DFT results

## Be8MnAl7Si8N24 in P1, No. 1
r2SCAN meta-GGA results
average volume per atom: 9.1 A^3/atom

## eta-Ta2N3 (201) in Pnma, No. 62
DFT (PBEsol) results
surface energy per unit area: 2.21 J m⁻²

## LiSi (lithium monosilicide) in I4_1/a, No. 88
r2SCAN meta-GGA results
net magnetization: 0.00 μ_B/atom

## Pt3SnBi5 in P2/m, (10-1) surface
r2SCAN meta-GGA results
surface energy per unit area: 0.78 J m⁻²

## Zn2Ge2AsP3 in C2, No. 5
HSE06 hybrid DFT results
calculated minimum vertical gap between the valence and conduction bands: 1.94 eV
calculated band gap in the presence of spin-orbit coupling: 1.76 eV

## ordered TbTe0.5S0.5 in P6_3/mmc, No. 194
r2SCAN meta-GGA results
mass per unit volume: 7.93 g/cm^3
density of states at the Fermi level: 0.222 per eV per atom

## MgNb8Mo7O32 in Cm, No. 8
r2SCAN+U results
net magnetization: 0.04 μ_B/atom

## Mg2PN3 in Cmc21, neutral N vacancy
r2SCAN with the RPA's correction results
RPA-corrected nitrogen vacancy formation energy: 4.45 eV

## NaSrTa2O6 (001) in Cmmm, No. 65, slab: large
r2SCAN meta-GGA results
fluorine adsorption energy calculated with the r²SCAN functional: -3.091 eV

## As2Te2S in R-3m, No. 166
rev-vdW-DF2 results
calculated band gap: 0.50 eV

## Y4ZnSe3 in I4/mmm, No. 139
r2SCAN meta-GGA results
net magnetization: 0.00 μ_B/atom

## Nb36IrSi23 in Pmm2, No. 25
r2SCAN meta-GGA results
shear modulus μ: 120 GPa
E: 301 GPa

## Bi3InS6 in P2_1/m, No. 11
optB86b-vdW results
calculated band gap: 1.14 eV

## Zn2WO4 in C2/c, No. 15
PBE0 results
net magnetization: 0.00 μ_B/atom

## NaNdTiO4 in P4/nmm
r2SCAN meta-GGA results
remark: 4f moments left out
net magnetization: 0.00 μ_B/atom

## Sc4TcGa in P2_1/m, No. 11
r2SCAN meta-GGA results
elongation of the equilibrium crystal habit: 1.12
flatness of the minimum-surface-energy crystal shape: 1.042
fractional area of the dominant set of symmetry-equivalent faces on the Wulff polyhedron: 17 %
average surface energy γ_avg of the Wulff particle: 1.44 J m⁻²
energy of formation of a 5 nm nanocrystal: -0.154 eV/atom
Wadell sphericity of the Wulff polyhedron: 0.96

## Ag3Hg2In3Te8 in P-4, No. 81, carbon at an interstitial site
r2SCAN+rVV10, against HSE06's band edges results
donor level below the CBM: 0.46 eV
deepest defect level measured from the nearest band edge: 0.23 eV

## Heusler MgNi2In
r2SCAN meta-GGA results
average volume per atom: 14.3 A^3/atom

## Ba3Al3N5 (001) in P-1, No. 2
r2SCAN+rVV10 results
ionization potential (semilocal DFT): 3.51 eV
electron affinity Eea calculated with a semilocal XC functional: 1.44 eV

## Sc2BiSe in R-3m
r2SCAN+rVV10 results
K0: 76 GPa

## Ba2YGaTe5 in Cmc2_1, No. 36
r2SCAN+rVV10 results
net magnetization: 0.00 μ_B/atom

## Zr4PdGa (100) in I422, No. 97
r2SCAN meta-GGA results
work function φ: 3.25 eV

## Nb4InC2 in Cmcm, No. 63
r2SCAN meta-GGA results
K0: 204 GPa

## BaBS3 in P21/c
G0W0 with spin-orbit coupling results
calculated band gap: 4.50 eV